First-principles data

γ-gallium selenide ((0001) in-plane biaxial strain of +1%) was studied in SevenNet-0+D3(BJ) (machine-learned potential), where its strain energy equals 1.544 meV per atom and its average in-plane stress (σxx + σyy)/2 (tensile > 0) equals 0.980 GPa.
NbWO5 in I4mm was studied in DFT-r2SCAN, where its mass density equals 4.604 g/cc, its nearest-neighbor distance averaged over all atoms equals 1.874 Å, its length of lattice vector a equals 5.249 Å, its unit-cell parameter c equals 9.340 Å and its mean bond length between the Nb site and its 5 nearest neighbours equals 1.934 Å.
Ba3MgO12Sn4 in Pmm2, No. 25 was studied in MACE-MPA-0 (machine-learned potential), where its heat of formation equals -2.2 eV/atom.
LiPt7 in Fm-3m, No. 225 was studied in DFT-PBE, where its density of electronic states g(E) within roughly 0.2 eV on either side of the Fermi level equals 1.060 states/eV per atom.
A 2D form of CrGe2MoSe6 was studied in DFT-PBEsol (remark: not the ground state), where its net magnetic moment μ equals 0.5 μB per atom.
Ba2AlTaO6 in P4/mmm was studied in DFT-PBEsol, where its atomic volume equals 13 Å³ per atom.
Within DFT-PBE, MgTl2C2 in P-3m1 is found to have an atomic volume of 18 Å³ per atom.
ordered In0.25Al0.75N in P3m1, No. 156 (pressurized to 8 GPa) was studied in DFT (LDA), where its me* equals 0.30 m0.